Simulation summary

| Compound | Symmetry | System | Theory | Remark | E_surf [J/m^2] |
|---|---|---|---|---|---|
| NaO2Br | P21/c, no. 14 | (010) facet, d_slab = 11.3 Å | r2SCAN+SOC | doubtful: it includes the strain energy of another functional's geometry | 0.2 |
| CaBi2O4 | C2/m, no. 12 | (001) facet, d_slab = 12.2 Å | SOGGA | doubtful: it includes the strain energy of another functional's geometry | 0.3 |
| IrPtSn4 | P4/mmm, no. 123 | (101) facet, d_slab = 14.8 Å | HSEsol | doubtful: it includes the strain energy of another functional's geometry | 0.9 |
| IrNiSi | F-43m | (110) surface, 11.5 Å film | BLYP | doubtful: it includes the strain energy of another functional's geometry | 1.4 |
| Hf3Mo2Pd | Cmmm | (010) surface, 6.9 Å film | HSE06 | doubtful: it includes the strain energy of another functional's geometry | 2.7 |
| TiPd3 | I4/mmm, no. 139 | (100) facet, d_slab = 5.8 Å | PBEsol | - | 2.2 |
| SrPtIn4 | Cmcm, no. 63 | (110) facet, d_slab = 13.2 Å | r2SCAN+SOC | doubtful: it includes the strain energy of another functional's geometry | 0.8 |
| magnesium cyanamide | R-3m, no. 166 | (11-20) facet, d_slab = 9.8 Å | SCAN | doubtful: it includes the strain energy of another functional's geometry | 0.8 |
| La3PtCu | C2/m | (010) surface, 6.1 Å film | PET-MAD-S 1.6 (machine-learned potential) | - | 1.1 |
| TiPtAuCu | I-4m2 | (100) surface, 9.7 Å film | PET-MAD-S 1.6 (machine-learned potential) | - | 1.9 |
| TiCo2Sn | P4/mmm, no. 123 | (110) facet, d_slab = 8.7 Å | r2SCAN | doubtful: it includes the strain energy of another functional's geometry | 1.3 |
| MgY2HfO6 | P21/c | (010) surface, 8.5 Å film | HISS | doubtful: it includes the strain energy of another functional's geometry | 1.6 |
| AuAlS2 | R-3m, no. 166 | (11-20) facet, d_slab = 12.3 Å | WC | doubtful: it includes the strain energy of another functional's geometry | 0.6 |
| Pd5Ag2 | C2/c, no. 15 | (100) facet, d_slab = 12.3 Å | LDA | doubtful: it includes the strain energy of another functional's geometry | 2.3 |
| Fe2CoNi3 | Cmmm, no. 65 | (010) facet, d_slab = 5.2 Å | WC | doubtful: it includes the strain energy of another functional's geometry | 3.0 |
| La6NiSn2 | Fm-3m, no. 225 | (111) facet, d_slab = 17.6 Å | HSE06 | doubtful: it includes the strain energy of another functional's geometry | 0.6 |